DFT results

Within GLLB-SC, ordered Ga₀.₇₅Al₀.₂₅Sb [P4̄3m] (remark: doubtful) is found to have an electron effective mass of 0.04 m0.
cubic Rb₂Se was studied in WC, where its electron effective mass equals 0.31 m0.
Within DFT-PBE, HfSiC₂ [P3m1] (-2.4% axial strain in the [11̄00] direction) is found to have an electron effective mass of 0.39 m0.
anatase (TiO₂) (+2% (001) biaxial strain) was studied in GFN1-xTB (tight binding) (remark: doubtful), where its electron effective mass equals 1.14 m0. When unstrained TiO2 (anatase, I41/amd) is measured, the electron mass is 1 m_e (single crystal).
Within DFT (LDA), α-Zr₂N₂S (-1% (0001) biaxial strain) is found to have an electron effective mass of 0.41 m0.
3R delafossite CuYO₂ was studied in DFT-PBE (remark: doubtful), where its electron effective mass equals 0.73 m0.
half-Heusler TiNiGe [F-43m] (at 3 GPa) was studied in DFT (LDA), where its electron effective mass equals 0.86 m0.
Within DFT-PBE, AlBN₂ [P4̄m2] ((110)-plane biaxial strain: +2%, cell clamped out of plane) is found to have an electron effective mass of 0.42 m0.
AlGa₂N₃ [P3m1] ((0001)-plane biaxial strain: +3%, cell clamped out of plane) was studied in DFT-PBE, where its electron effective mass equals 0.16 m0.
cubic BN (+2% (001) biaxial strain) was studied in non-SCC DFTB (tight binding), where its electron effective mass equals 0.59 m0.
Within DFT-PBEsol, alpha-alane (AlH₃) (pressurized to 20 GPa) is found to have an electron effective mass of 0.33 m0.
Within DFT-PBEsol, B2AsSb [R3m] (at 2 GPa) is found to have an electron effective mass of 0.30 m0.